Relaxed structures from a DFT study of interstitial O near the interface of SiO2 on Si3N4

They can include metastable forms and reference structures, such as a clean host or a free molecule. Learned potentials proposed many of the starting structures, and made any amorphous part.

A periodic cell (H11N81O76Si97), relaxed in r2SCAN:
265
Lattice="11.3 0 0 0 11.3 0 0.0291 0.0511 25.4063" pbc="T T T"
Si 6.852 8.666 0.241
O 6.287 10.196 0.207
N 1.774 6.488 0.321
O 10.528 10.593 0.296
O 9.022 5.894 0.353
N 10.693 7.875 0.422
Si 3.177 9.757 0.352
Si 9.581 2.24 0.679
O 5.042 6.002 0.669
N 4.169 8.383 0.785
Si 6.191 4.895 0.948
N 1.647 9.268 0.908
Si 1.121 2.02 1.042
O 11.03 2.932 0.951
Si 3.455 3.818 1.213
N 3.735 11.129 1.209
N 8.237 3.064 1.299
N 5.129 3.55 1.326
Si 10.013 6.614 1.411
Si 5.458 10.886 1.376
O 2.561 2.517 1.604
N 9.225 0.832 1.784
N 6.195 0.999 1.825
N 6.622 7.939 1.803
Si 1.53 6.108 1.938
Si 10.607 11.115 1.866
N 11.206 5.492 1.987
Si 7.751 1.566 2.099
N 0.657 0.875 2.209
N 2.732 4.935 2.289
Si 5.008 8.34 2.349
N 7.085 5.258 2.399
Si 1.26 9.157 2.597
O 4.871 3.396 2.807
Si 8.012 3.864 2.819
Si 7.381 6.904 2.943
N 9.138 7.083 2.899
N 10.941 9.758 2.851
N 5.182 9.953 2.851
H 10.213 9.059 2.964
Si 3.74 10.898 3.015
Si 5.571 1.926 3.141
N 1.46 7.506 3.064
Si 10.983 4.593 3.44
H 3.665 6.727 3.426
N 7.181 2.454 3.519
N 2.328 10.111 3.576
N 0.886 3.397 3.701
N 9.49 3.837 3.732
N 4.391 7.39 3.652
Si 0.668 1.674 3.829
Si 2.418 4.187 3.812
N 4.33 1.019 3.929
H 9.661 1.797 4.071
N 10.422 1.257 4.449
Si 9.648 6.691 4.541
N 11.153 5.965 4.639
N 6.803 7.34 4.575
N 2.419 5.616 4.705
Si 1.344 6.871 4.709
N 1.876 1.099 4.938
N 3.362 3.449 5.053
N 8.426 5.523 5.117
Si 5.215 7.152 5.146
Si 1.83 10.669 5.141
Si 3.428 1.793 5.231
H 7.47 2.407 5.245
Si 9.04 3.997 5.468
N 0.265 10.367 5.704
Si 10.243 0.294 5.797
Si 7.764 6.814 5.921
N 9.243 7.755 5.852
N 8.082 2.695 6.016
Si 3.268 4.936 5.971
N 4.836 5.614 6.023
N 1.836 7.654 6.201
N 3.027 10.115 6.279
N 8.881 10.666 6.292
H 10.869 4.973 6.396
N 5.032 8.233 6.539
H 5.508 10.648 6.467
N 10.174 4.289 6.675
N 4.105 1.5 6.789
Si 3.326 8.485 6.796
Si 9.262 9.061 6.903
Si 4.237 11.094 7.025
N 10.706 0.843 7.327
N 2.242 5.141 7.383
Si 5.762 5.241 7.441
N 6.975 6.525 7.396
Si 0.312 10.62 7.409
Si 7.45 2.473 7.588
N 6.035 3.514 7.676
Si 1.795 6.767 7.746
N 7.665 9.137 7.759
Si 7.951 10.876 7.774
N 6.77 0.853 7.947
Si 6.299 8.107 7.853
N 10.718 9.265 7.979
Si 4.646 2.532 8.146
N 1.594 0.182 8.179
N 0.563 3.138 8.306
Si 10.231 3.784 8.271
N 3.133 7.665 8.33
Si 0.5 1.475 8.435
N 8.905 2.709 8.549
Si 1.932 4.048 8.662
N 4.187 10.807 8.75
N 3.245 3.089 8.937
N 4.875 5.525 8.859
N 0.554 6.931 8.956
N 8.856 11.154 9.21
Si 5.636 0.35 9.271
Si 0.206 8.583 9.323
Si 4.265 6.997 9.451
N 5.588 8.126 9.469
Si 2.563 10.943 9.469
Si 9.377 1.453 9.623
N 10.188 4.854 9.612
H 5.248 4.97 9.622
N 5.07 1.835 9.757
N 1.663 9.522 9.896
N 11.059 1.252 9.999
N 1.678 4.82 10.194
H 9.361 4.772 10.186
Si 0.216 5.728 10.23
N 6.452 10.623 10.316
Si 3.539 2.28 10.462
N 2.382 0.976 10.704
Si 8.034 11.158 10.701
N 10.868 8.665 10.913
Si 5.838 9.118 10.852
N 8.408 1.56 11.017
N 3.832 6.485 11.048
H 8.759 7.026 11.082
Si 0.622 0.847 11.401
Si 2.898 5.012 11.378
Si 1.137 9.196 11.493
N 3.651 3.471 11.744
Si 9.941 7.525 11.797
N 11.137 6.236 11.869
O 7.006 8.723 11.95
N 4.433 9.175 11.917
Si 3.736 7.635 12.329
N 0.91 10.661 12.306
N 8.684 10.732 12.256
N 2.006 8.002 12.426
Si 9.062 1.148 12.524
N 10.759 1.588 12.623
O 2.208 5.407 12.809
O 5.613 4.744 12.935
Si 1.123 6.602 12.964
Si 7.402 9.927 13.017
N 6.061 11.065 13.045
Si 4.532 3.545 13.27
N 9.602 8.163 13.349
Si 4.577 10.251 13.319
H 10.162 8.991 13.529
O 3.231 11.139 13.534
O 5.41 2.249 13.608
O 8.038 1.61 13.722
N 4.644 7.052 13.758
Si 1.672 10.745 13.827
Si 6.004 5.967 13.922
O 7.454 6.754 13.915
Si 6.492 1.138 13.98
Si 0.116 1.9 14.146
O 1.24 3.054 14.148
O 0.808 6.874 14.545
Si 8.4 7.952 14.546
O 3.619 3.765 14.637
O 0.879 0.559 14.656
O 1.51 9.42 14.707
N 7.538 9.442 14.667
N 4.812 9.55 14.902
O 10.296 2.281 15.226
Si 4.499 7.918 15.247
O 6.184 5.166 15.335
Si 2.252 3.299 15.406
O 6.356 0.528 15.493
Si 1.517 8.011 15.481
Si 6.25 10.186 15.643
O 3.038 7.607 15.844
O 9.105 7.794 15.99
O 2.422 1.888 16.245
O 5.631 7.419 16.326
O 1.506 4.375 16.418
Si 6.322 5.988 16.718
Si 10.252 2.045 16.819
O 10.482 5.8 16.829
O 0.818 8.236 16.913
O 8.744 1.613 17.127
O 0.074 0.984 17.272
O 7.814 6.113 17.346
Si 9.292 6.805 17.252
O 6.118 9.955 17.252
Si 1.682 0.918 17.374
Si 0.221 4.697 17.398
O 1.966 10.596 17.476
O 10.609 3.39 17.613
O 5.447 5.17 17.761
Si 1.221 9.277 18.106
O 4.663 2.828 18.37
Si 7.961 1.819 18.516
O 7.26 3.28 18.583
Si 5.814 10.799 18.606
O 6.828 0.724 18.66
O 2.245 1.6 18.738
Si 5.785 3.941 18.738
O 9.662 7.528 18.671
O 11.093 9.732 18.729
O 4.363 0.197 18.756
O 0.664 5.186 18.861
Si 3.812 1.678 19.133
O 2.111 8.453 19.212
Si 9.973 8.88 19.535
O 9.051 1.514 19.663
O 8.559 9.633 19.74
O 6.02 9.88 19.929
O 5.733 4.645 20.185
O 3.86 6.627 20.244
Si 0.774 5.029 20.465
Si 2.523 7.53 20.502
O 3.93 2.143 20.676
O 1.874 3.864 20.695
Si 7.371 9.9 20.826
O 1.333 6.491 20.939
O 10.592 8.782 21.044
Si 4.856 5.651 21.098
Si 8.961 1.038 21.207
O 10.67 4.585 21.206
O 7.649 0.087 21.461
Si 3.147 3.286 21.509
O 10.218 0.102 21.6
O 2.878 8.525 21.745
O 8.948 2.471 21.97
O 4.003 4.584 21.983
O 5.844 6.553 21.983
O 7.289 8.771 21.978
Si 10.815 9.995 22.13
Si 10.055 3.597 22.377
O 1.09 10.313 22.377
O 2.652 2.508 22.811
O 11.278 2.699 22.911
Si 6.84 7.475 22.855
Si 2.165 9.267 22.984
O 8.157 6.614 23.271
O 10.095 9.479 23.479
Si 1.372 2.981 23.644
O 9.378 4.407 23.608
O 1.381 4.675 23.678
O 1.25 8.195 23.798
O 3.628 6.609 23.941
O 3.176 9.897 24.103
N 6.096 7.885 24.341
Si 8.397 5.437 24.367
Si 2.486 5.557 24.508
H 9.488 1.863 24.693
O 1.427 1.918 24.871
O 6.979 4.827 24.902
Si 4.68 7.237 25.046
O 3.275 4.269 25.087
Si 9.946 9.282 25.072
Si 1.05 8.01 25.388
O 8.423 8.937 25.358

A periodic cell (H11N81O76Si97, charge -2), relaxed in r2SCAN:
265
Lattice="11.3 0 0 0 11.3 0 0.0291 0.0511 25.4063" pbc="T T T"
O 6.252 10.207 0.205
O 9.032 5.94 0.311
N 1.703 6.522 0.293
Si 6.826 8.69 0.251
N 10.663 7.929 0.441
Si 3.188 9.747 0.367
O 10.439 10.654 0.357
Si 9.563 2.252 0.743
O 5.09 5.938 0.665
N 4.159 8.355 0.809
Si 6.19 4.738 0.882
N 1.632 9.293 0.897
O 11.02 2.949 0.963
Si 1.132 2.056 1.063
N 5.231 3.401 1.243
N 3.734 11.136 1.181
N 8.222 3.109 1.285
Si 3.571 3.861 1.388
Si 9.995 6.63 1.415
Si 5.464 10.941 1.39
O 2.564 2.546 1.562
N 6.167 1.055 1.803
N 6.622 7.998 1.821
N 9.184 0.903 1.911
Si 1.481 6.137 1.92
Si 10.57 11.172 1.931
N 11.167 5.508 1.98
N 0.648 0.903 2.229
Si 7.659 1.649 2.156
N 2.644 5.027 2.273
N 7.108 5.309 2.31
Si 5.004 8.389 2.374
Si 1.253 9.182 2.599
Si 5.324 2.374 2.785
Si 8.004 3.94 2.793
Si 7.37 6.909 2.91
N 9.133 7.097 2.909
N 10.933 9.79 2.873
N 5.16 10.001 2.862
H 10.214 9.08 2.977
Si 3.731 10.998 2.998
N 1.425 7.531 3.07
O 4.136 3.568 3.244
Si 11.053 4.547 3.415
H 3.688 6.725 3.377
N 6.98 2.683 3.451
N 2.34 10.127 3.557
N 0.992 3.397 3.695
N 9.521 3.813 3.688
N 4.393 7.399 3.653
N 4.256 1.171 3.794
Si 2.647 4.154 3.824
Si 0.723 1.697 3.854
H 9.69 1.675 3.982
N 10.466 1.282 4.488
Si 9.68 6.646 4.524
N 11.193 5.926 4.634
N 6.799 7.285 4.578
N 2.522 5.625 4.718
Si 1.389 6.83 4.689
N 1.875 1.059 4.989
N 8.458 5.476 5.109
Si 5.205 7.091 5.136
Si 1.847 10.649 5.126
Si 3.438 1.794 5.234
H 7.364 2.474 5.183
N 3.112 3.397 5.448
Si 9.056 3.928 5.405
N 0.281 10.32 5.71
Si 10.273 0.264 5.784
N 8.039 2.659 5.95
Si 7.777 6.759 5.901
N 9.256 7.709 5.85
N 4.824 5.576 6.045
Si 3.214 4.93 6.065
N 1.83 7.639 6.213
H 10.935 4.823 6.309
N 3.047 10.075 6.271
N 8.902 10.634 6.283
H 5.551 10.541 6.507
N 10.207 4.183 6.616
N 5.035 8.176 6.551
N 4.171 1.407 6.781
Si 3.33 8.451 6.784
Si 9.274 9.023 6.882
Si 4.273 11.025 7.013
N 10.715 0.803 7.332
Si 5.768 5.205 7.429
N 6.998 6.482 7.394
Si 0.329 10.586 7.4
Si 7.445 2.438 7.534
N 2.19 5.197 7.461
N 6.038 3.48 7.675
Si 1.765 6.805 7.775
Si 6.311 8.065 7.83
N 7.677 9.103 7.752
Si 7.963 10.839 7.753
N 6.788 0.815 7.944
N 10.722 9.245 7.992
Si 4.636 2.493 8.091
N 1.608 0.151 8.178
Si 10.24 3.742 8.224
N 0.568 3.106 8.319
Si 0.516 1.444 8.418
N 3.124 7.686 8.354
N 8.904 2.674 8.506
Si 1.922 4.036 8.66
N 4.201 10.762 8.761
N 3.248 3.077 8.911
N 4.883 5.507 8.857
N 0.548 6.949 9.014
N 8.865 11.121 9.201
Si 5.643 0.329 9.253
Si 0.195 8.594 9.349
Si 4.266 6.982 9.432
N 5.607 8.095 9.468
Si 2.583 10.921 9.46
Si 9.386 1.428 9.584
N 10.2 4.812 9.58
H 5.249 4.952 9.622
N 5.067 1.812 9.735
N 1.658 9.524 9.918
N 11.065 1.222 9.989
H 9.283 4.956 9.978
N 1.655 4.777 10.218
Si 0.207 5.704 10.226
N 6.458 10.611 10.321
Si 3.549 2.27 10.429
N 2.393 0.966 10.701
Si 8.043 11.142 10.681
Si 5.845 9.101 10.832
N 10.862 8.68 10.947
N 8.421 1.543 10.993
N 3.824 6.471 11.041
H 8.766 7.026 11.086
Si 0.64 0.838 11.38
Si 2.89 4.998 11.37
Si 1.14 9.196 11.507
N 3.659 3.462 11.731
Si 9.949 7.52 11.806
N 11.132 6.226 11.875
N 4.44 9.16 11.915
O 7.004 8.708 11.954
Si 3.736 7.621 12.316
N 0.92 10.662 12.319
N 8.687 10.723 12.25
N 2.01 7.996 12.439
Si 9.069 1.139 12.498
N 10.765 1.578 12.616
O 2.213 5.4 12.814
O 5.627 4.733 12.938
Si 1.125 6.593 12.961
Si 7.405 9.92 13.005
N 6.064 11.055 13.043
Si 4.535 3.536 13.248
Si 4.582 10.239 13.307
N 9.606 8.152 13.363
H 10.149 8.996 13.522
O 3.243 11.134 13.544
O 5.416 2.243 13.6
O 8.043 1.605 13.702
N 4.651 7.04 13.757
Si 1.682 10.746 13.83
Si 6.009 5.959 13.924
O 7.46 6.747 13.931
Si 6.5 1.132 13.964
Si 0.119 1.891 14.134
O 1.243 3.046 14.142
O 0.814 6.871 14.548
O 3.626 3.753 14.625
Si 8.402 7.952 14.555
O 0.889 0.559 14.664
O 1.52 9.423 14.717
N 7.542 9.441 14.664
N 4.818 9.543 14.898
O 10.303 2.275 15.22
Si 4.507 7.912 15.241
O 6.191 5.159 15.34
Si 2.258 3.295 15.394
O 6.364 0.529 15.483
Si 1.525 8.009 15.481
Si 6.253 10.188 15.635
O 3.046 7.602 15.842
O 9.102 7.8 16.005
O 2.425 1.891 16.249
O 5.639 7.416 16.324
O 1.513 4.38 16.399
Si 6.329 5.986 16.721
Si 10.26 2.051 16.814
O 10.493 5.811 16.843
O 0.83 8.236 16.915
O 8.75 1.631 17.122
O 6.118 9.963 17.247
O 0.078 0.99 17.277
Si 9.299 6.812 17.268
Si 1.688 0.92 17.38
Si 0.239 4.704 17.396
O 7.821 6.112 17.352
O 1.965 10.598 17.484
O 10.619 3.399 17.599
O 5.449 5.173 17.761
Si 1.229 9.271 18.118
O 4.664 2.84 18.383
Si 7.969 1.832 18.515
O 6.835 0.736 18.638
O 7.261 3.29 18.578
Si 5.823 10.81 18.605
O 4.371 0.21 18.75
O 2.251 1.604 18.742
O 9.667 7.53 18.688
O 11.099 9.72 18.74
Si 5.788 3.952 18.752
O 0.707 5.172 18.852
Si 3.817 1.686 19.149
O 2.128 8.45 19.211
Si 9.979 8.882 19.567
O 9.059 1.525 19.656
O 8.56 9.628 19.749
O 6.032 9.9 19.928
O 5.752 4.665 20.188
O 3.86 6.615 20.25
Si 0.802 5.02 20.466
Si 2.531 7.529 20.516
O 3.942 2.138 20.69
O 1.916 3.87 20.694
Si 7.377 9.912 20.844
O 1.332 6.496 20.924
Si 4.867 5.658 21.121
O 10.594 8.795 21.073
Si 8.984 1.055 21.209
O 10.691 4.576 21.17
O 7.664 0.109 21.45
Si 3.165 3.281 21.546
O 10.24 0.111 21.57
O 2.881 8.525 21.748
O 8.976 2.488 21.961
O 4.039 4.571 21.994
O 5.849 6.584 21.973
O 7.272 8.797 21.995
Si 10.838 10.022 22.155
O 1.121 10.333 22.346
Si 10.093 3.608 22.38
O 2.669 2.49 22.83
O 11.321 2.71 22.88
Si 6.835 7.49 22.885
Si 2.171 9.274 22.997
O 8.172 6.638 23.232
O 10.114 9.565 23.512
O 9.425 4.453 23.575
Si 1.394 2.976 23.683
O 1.426 4.658 23.684
O 1.205 8.238 23.779
O 3.624 6.591 23.979
O 3.19 9.88 24.104
Si 8.413 5.46 24.343
N 6.083 7.877 24.358
Si 2.496 5.533 24.59
H 9.483 1.823 24.767
O 7.009 4.824 24.82
O 1.375 1.89 24.876
Si 4.688 7.189 25.094
Si 9.915 9.336 25.11
O 3.26 4.285 25.215
O 8.385 8.958 25.293
Si 1.016 8.046 25.379

A periodic cell (H11N81O76Si97, charge +2), relaxed in HSE06:
265
Lattice="11.3 0 0 0 11.3 0 0.0291 0.0511 25.4063" pbc="T T T"
O 8.421 8.942 0.016
O 6.214 10.101 0.121
Si 6.889 8.604 0.217
Si 3.191 9.541 0.188
O 8.999 5.912 0.339
N 1.791 6.41 0.323
O 10.598 10.572 0.258
N 10.713 7.847 0.416
Si 9.729 2.275 0.605
O 5.037 5.912 0.781
N 4.205 8.299 0.768
N 1.678 9.196 0.842
O 11.179 2.943 0.921
Si 1.224 2.001 1.029
Si 6.193 4.81 1.033
O 3.727 10.974 0.981
N 8.399 3.113 1.228
Si 3.517 3.825 1.323
Si 5.573 10.894 1.313
Si 10.006 6.596 1.399
N 6.356 1.01 1.595
N 9.356 0.878 1.73
O 2.653 2.478 1.665
N 5.149 3.525 1.668
N 6.635 7.97 1.824
Si 10.676 11.115 1.811
Si 1.518 6.069 1.943
Si 7.894 1.606 1.995
N 11.192 5.471 1.993
N 0.759 0.843 2.183
Si 5.026 8.323 2.333
N 2.727 4.914 2.355
N 7.161 5.276 2.394
Si 1.191 9.074 2.517
Si 5.675 2.244 2.634
Si 8.129 3.907 2.747
N 5.079 10.028 2.736
Si 3.54 10.755 2.742
N 10.923 9.738 2.789
N 9.164 7.114 2.886
H 10.162 9.07 2.865
N 4.189 1.08 3.019
Si 7.415 6.914 2.955
N 1.448 7.476 3.041
N 7.205 2.535 3.329
Si 10.991 4.617 3.47
H 3.591 6.89 3.492
N 2.258 10.041 3.49
N 0.889 3.405 3.729
N 4.396 7.47 3.673
Si 0.729 1.673 3.789
N 9.515 3.849 3.752
Si 2.362 4.255 3.9
N 4.523 1.773 3.994
H 9.798 1.943 4.127
N 10.491 1.262 4.408
Si 9.659 6.727 4.534
N 11.161 5.992 4.644
N 6.813 7.383 4.558
N 2.436 5.708 4.724
Si 1.329 6.924 4.727
N 2.052 1.079 4.801
N 8.432 5.573 5.088
Si 1.881 10.662 5.106
H 7.398 2.468 5.213
N 3.268 3.556 5.172
Si 5.239 7.205 5.163
Si 3.363 1.948 5.456
Si 9.012 4.04 5.466
N 0.318 10.426 5.666
Si 10.273 0.324 5.776
N 9.257 7.8 5.827
Si 7.782 6.866 5.912
N 8.035 2.734 5.962
Si 3.264 5.074 6.033
N 4.857 5.667 6.017
N 1.841 7.715 6.204
N 3.082 10.144 6.22
N 8.905 10.707 6.269
H 10.818 5.027 6.391
H 5.526 10.715 6.437
N 5.055 8.282 6.541
N 10.151 4.316 6.662
Si 3.35 8.517 6.802
N 4.127 1.536 6.863
Si 9.279 9.106 6.888
Si 4.259 11.112 7.045
N 10.744 0.877 7.293
N 2.237 5.218 7.41
Si 5.789 5.284 7.442
N 6.996 6.565 7.379
Si 0.34 10.655 7.386
Si 7.46 2.494 7.57
N 6.06 3.557 7.685
N 7.679 9.174 7.717
Si 1.785 6.838 7.774
Si 7.963 10.911 7.762
N 6.768 0.883 7.931
Si 6.322 8.141 7.862
N 10.74 9.301 7.938
N 1.629 0.218 8.136
Si 4.692 2.599 8.219
N 0.591 3.169 8.264
Si 10.248 3.8 8.256
N 3.146 7.718 8.327
Si 0.524 1.506 8.427
N 8.925 2.712 8.5
Si 1.94 4.095 8.674
N 4.196 10.822 8.746
N 4.889 5.568 8.839
N 3.267 3.148 8.947
N 0.541 6.981 8.951
N 8.869 11.172 9.186
Si 5.646 0.372 9.275
Si 0.197 8.633 9.317
Si 4.28 7.035 9.452
N 5.61 8.153 9.46
Si 2.561 10.977 9.462
Si 9.391 1.468 9.599
N 10.204 4.866 9.59
H 5.255 5.022 9.61
N 5.07 1.852 9.774
N 1.651 9.564 9.867
N 11.072 1.272 9.968
H 9.351 4.841 10.129
N 1.676 4.862 10.186
Si 0.213 5.763 10.223
N 6.471 10.639 10.291
Si 3.529 2.309 10.474
N 2.373 1.009 10.671
Si 8.049 11.178 10.688
N 10.867 8.704 10.899
Si 5.86 9.14 10.857
N 8.421 1.58 10.982
N 3.844 6.502 11.031
H 8.773 7.052 11.034
Si 0.616 0.867 11.39
Si 2.903 5.036 11.374
Si 1.143 9.221 11.475
N 3.633 3.489 11.744
N 11.137 6.274 11.845
Si 9.936 7.555 11.778
O 7.046 8.749 11.921
N 4.458 9.178 11.905
N 8.698 10.767 12.237
Si 3.746 7.647 12.322
N 0.931 10.687 12.276
N 2.015 8.022 12.387
Si 9.062 1.182 12.502
N 10.767 1.606 12.594
O 2.208 5.438 12.791
O 5.58 4.748 12.932
Si 1.125 6.633 12.939
Si 7.431 9.942 13.008
N 6.08 11.066 13.024
Si 4.512 3.546 13.282
N 9.582 8.181 13.323
Si 4.604 10.248 13.315
H 10.157 8.989 13.533
O 3.254 11.13 13.499
O 5.389 2.244 13.589
O 8.02 1.65 13.672
N 4.635 7.063 13.747
Si 1.697 10.756 13.797
Si 5.99 5.971 13.912
O 7.434 6.761 13.884
Si 6.49 1.15 13.957
Si 0.104 1.892 14.137
O 1.178 3.085 14.191
O 0.806 6.902 14.51
Si 8.389 7.943 14.524
O 0.913 0.574 14.616
O 3.585 3.747 14.632
O 1.514 9.432 14.667
N 7.555 9.447 14.651
N 4.835 9.552 14.893
O 10.239 2.159 15.197
Si 4.499 7.925 15.243
O 6.176 5.168 15.315
Si 2.229 3.289 15.424
O 6.375 0.532 15.465
Si 1.515 8.031 15.452
Si 6.274 10.194 15.627
O 3.03 7.633 15.825
O 9.097 7.755 15.956
O 2.414 1.872 16.243
O 5.614 7.403 16.324
O 1.503 4.356 16.453
Si 6.311 5.973 16.706
Si 10.231 1.971 16.796
O 10.483 5.786 16.832
O 0.796 8.249 16.869
O 8.752 1.499 17.166
Si 9.278 6.779 17.226
O 6.161 9.957 17.235
O 0.085 0.959 17.268
O 7.802 6.098 17.329
Si 1.689 0.893 17.368
Si 0.184 4.649 17.389
O 10.549 3.354 17.529
O 1.966 10.571 17.48
O 5.458 5.126 17.743
Si 1.215 9.25 18.083
O 4.69 2.779 18.35
Si 7.97 1.77 18.538
O 7.281 3.235 18.553
O 9.641 7.505 18.645
Si 5.834 10.757 18.607
O 4.38 0.144 18.738
O 6.837 0.684 18.732
O 2.27 1.562 18.728
Si 5.81 3.893 18.705
O 11.101 9.691 18.744
O 0.585 5.062 18.886
Si 3.839 1.627 19.103
O 2.1 8.374 19.157
Si 9.967 8.834 19.517
O 9.038 1.505 19.719
O 8.564 9.589 19.761
O 6.027 9.82 19.926
O 5.761 4.589 20.162
O 3.862 6.538 20.177
Si 2.518 7.428 20.414
Si 0.753 4.936 20.474
O 3.954 2.089 20.649
O 1.849 3.775 20.723
Si 7.367 9.84 20.831
O 1.338 6.403 20.898
Si 4.857 5.582 21.046
O 10.579 8.712 21.035
Si 8.955 0.975 21.236
O 10.68 4.511 21.289
Si 3.163 3.217 21.475
O 7.657 11.31 21.502
O 10.222 11.341 21.616
O 2.882 8.415 21.67
O 4.004 4.526 21.944
O 5.802 6.502 21.971
O 7.28 8.698 21.99
O 8.974 2.38 22.058
Si 10.806 9.924 22.101
Si 10.071 3.514 22.44
O 1.088 10.216 22.357
O 2.707 2.424 22.792
Si 6.844 7.376 22.817
Si 2.159 9.144 22.883
O 11.306 2.634 22.996
O 8.126 6.469 23.24
O 10.113 9.404 23.473
Si 1.442 2.885 23.636
O 9.385 4.307 23.694
O 1.479 4.563 23.734
O 1.287 8.078 23.756
O 3.694 6.505 23.99
O 3.215 9.763 23.995
Si 8.372 5.349 24.39
N 6.163 7.752 24.37
Si 2.556 5.457 24.547
H 9.644 1.833 24.648
O 1.575 1.841 24.888
O 6.954 4.752 24.975
Si 4.756 7.105 25.074
Si 9.977 9.267 25.058
O 3.382 4.219 25.19
Si 1.051 7.908 25.33
